| formula | space group | method | B$_{0}$ [GPa] | observed |
|---|---|---|---|---|
| HfTe2 | P-3m1 | rev-vdW-DF2 | 28 | - |
| arsenic | Pm-3m | PBE+D3(BJ) | 86 | As (R-3m): bulk modulus = 59 GPa |